Simulation summary

crystal & system & method & remark & result \\
\hline
solid Hf(C16H34N2O2)(OiPr)2 (C16H34N2O2 has SMILES CN(CCN(C)CC([O-])C(C)(C)C)CC([O-])C(C)(C)C) & hypothetical molecular crystal, P$\bar{1}$, primitive cell containing 2 f.u., structure prototype: the Ti analog & PBE0-D4//rev-vdW-DF2 & the same calculation in rev-vdW-DF2 missed its lab check on differences between like compounds & magnitude of the static lattice energy (vibrations neglected) 113.0 kJ mol⁻¹; Δ$_{sub}$H at 298 K (approximated by static Δ$_{sub}$E − 2RT) 108.0 kJ mol⁻¹; D4 term of the sublimation energy excluding zero-point and thermal effects 134.1 kJ mol⁻¹ \\
solid In(iPr-amd)2Cl & molecular crystal, space group C2/c, 2 formula units per primitive cell & PBE0-D4//rev-vdW-DF2 & the same calculation in rev-vdW-DF2 missed its lab check on differences between like compounds & magnitude of the static lattice energy (vibrations neglected) 122.7 kJ mol⁻¹; molar sublimation enthalpy Δ_subH_m(298 K) 119.2 kJ mol⁻¹; D4 term of the sublimation energy excluding zero-point and thermal effects 133.7 kJ mol⁻¹ \\
solid W(C16H20)(Me)2 (C16H20 has SMILES CC(C)(c1ccc[cH-]1)C(C)(C)c1ccc[cH-]1) & molecular solid, P21/c, 4 f.u. per primitive cell & r2SCAN+rVV10//rev-vdW-DF2 & the same calculation in rev-vdW-DF2 missed its lab check on differences between like compounds & magnitude of the static lattice energy (vibrations neglected) 123.6 kJ mol⁻¹; Δ$_{sub}$H at 298 K (approximated by static Δ$_{sub}$E − 2RT) 118.7 kJ mol⁻¹ \\
the sublimation 1/2 Zr2(C6H18N4Si)2(NMe2)4(s) → ZrC10H30N6Si(g) (C6H18N4Si has SMILES CN(C)[Si]([N-2])(N(C)C)N(C)C) & molecular crystal, space group C2/c, 2 formula units per primitive cell & r2SCAN-D4//rev-vdW-DF2 & the same calculation in rev-vdW-DF2 missed its lab check on differences between like compounds & magnitude of the static lattice energy (vibrations neglected) 277.8 kJ mol⁻¹; molar sublimation enthalpy Δ_subH_m(298 K) 274.3 kJ mol⁻¹ \\
solid Ga(iPr-guan)(NMe2)2 & molecular solid, P21/c, 4 f.u. per primitive cell & r2SCAN-D4//rev-vdW-DF2 & the same calculation in rev-vdW-DF2 missed its lab check on differences between like compounds & magnitude of the static lattice energy (vibrations neglected) 108.2 kJ mol⁻¹; Δ$_{sub}$H at 298 K (approximated by static Δ$_{sub}$E − 2RT) 103.3 kJ mol⁻¹; D4 term of the sublimation energy excluding zero-point and thermal effects 68.4 kJ mol⁻¹ \\
solid Ti(C4H10Se)2Cl4 (C4H10Se has SMILES CC[Se]CC) & molecular solid, P21/c, 4 f.u. per primitive cell & rev-vdW-DF2 & this method missed its lab check on differences between like compounds; this functional's sublimation energies depend on the pseudopotentials & magnitude of the static lattice energy (vibrations neglected) 136.1 kJ mol⁻¹; Δ$_{sub}$H at 298 K (approximated by static Δ$_{sub}$E − 2RT) 131.1 kJ mol⁻¹; negative of the intermolecular lattice energy 143.2 kJ mol⁻¹; ΔE$_{intra}$ (crystal conformation → relaxed gas-phase conformation) -7.1 kJ mol⁻¹ \\
solid Zr(C5H4Me)2Cl2 & molecular crystal, space group Pnma, 4 formula units per primitive cell, hypothetical packing copied from the Hf analogue & r2SCAN-D4//rev-vdW-DF2 & the same calculation in rev-vdW-DF2 missed its lab check on differences between like compounds & magnitude of the static lattice energy (vibrations neglected) 107.4 kJ mol⁻¹; molar sublimation enthalpy Δ_subH_m(298 K) 102.3 kJ mol⁻¹; D4 term of the sublimation energy excluding zero-point and thermal effects 58.4 kJ mol⁻¹ \\
solid Zr(C17H33N2Si2)(Me) (C17H33N2Si2 has SMILES CC(C)(C)[N-][Si](C)(C)c1ccc[c-]1[Si](C)(C)[N-]C(C)(C)C) & molecular solid, P21/c, 4 f.u. per primitive cell & rev-vdW-DF2 & this method missed its lab check on differences between like compounds; this functional's sublimation energies depend on the pseudopotentials & magnitude of the static lattice energy (vibrations neglected) 127.1 kJ mol⁻¹; Δ$_{sub}$H at 298 K (approximated by static Δ$_{sub}$E − 2RT) 122.1 kJ mol⁻¹; negative of the intermolecular lattice energy 131.6 kJ mol⁻¹; ΔE$_{intra}$ (crystal conformation → relaxed gas-phase conformation) -4.5 kJ mol⁻¹ \\
sublimation 1/8 Li8(OtBu)8(s) → LiC4H9O(g) & crystalline molecular solid, I$\bar{4}$ symmetry, primitive-cell Z = 1 & rev-vdW-DF2 & this method missed its lab check on differences between like compounds; the crystal's structure is less sure, from a coarse mesh; this functional's sublimation energies depend on the pseudopotentials & magnitude of the static lattice energy (vibrations neglected) 208.6 kJ mol⁻¹; molar sublimation enthalpy Δ_subH_m(298 K) 203.7 kJ mol⁻¹ \\
solid La(diglyme)(hfac)3 & molecular crystal, space group P21/c, 4 formula units per primitive cell, hypothetical packing copied from the Pr analogue, an ordered model of a disordered crystal & r2SCAN-D4//rev-vdW-DF2 & the same calculation in rev-vdW-DF2 missed its lab check on differences between like compounds & magnitude of the static lattice energy (vibrations neglected) 153.2 kJ mol⁻¹; Δ$_{sub}$H at 298 K (approximated by static Δ$_{sub}$E − 2RT) 148.2 kJ mol⁻¹; D4 term of the sublimation energy excluding zero-point and thermal effects 89.6 kJ mol⁻¹ \\
solid Rh(cod)(C5H5) & hypothetical molecular crystal, P21/c, primitive cell containing 4 f.u., structure prototype: the Co analog & rev-vdW-DF2 & this method missed its lab check on differences between like compounds; this functional's sublimation energies depend on the pseudopotentials & magnitude of the static lattice energy (vibrations neglected) 103.5 kJ mol⁻¹; molar sublimation enthalpy Δ_subH_m(298 K) 98.0 kJ mol⁻¹; negative of the intermolecular lattice energy 104.6 kJ mol⁻¹; ΔE$_{intra}$ (crystal conformation → relaxed gas-phase conformation) -1.1 kJ mol⁻¹ \\
solid Ir(C8H8)(C5H5) (C8H8 has SMILES C1=CC=CC=CC=C1) & molecular crystal, space group P21/c, 4 formula units per primitive cell, hypothetical packing copied from the Co analogue & rev-vdW-DF2 & this method missed its lab check on differences between like compounds; this functional's sublimation energies depend on the pseudopotentials & magnitude of the static lattice energy (vibrations neglected) 101.1 kJ mol⁻¹; Δ$_{sub}$H at 298 K (approximated by static Δ$_{sub}$E − 2RT) 96.2 kJ mol⁻¹; negative of the intermolecular lattice energy 101.9 kJ mol⁻¹; ΔE$_{intra}$ (crystal conformation → relaxed gas-phase conformation) -0.8 kJ mol⁻¹ \\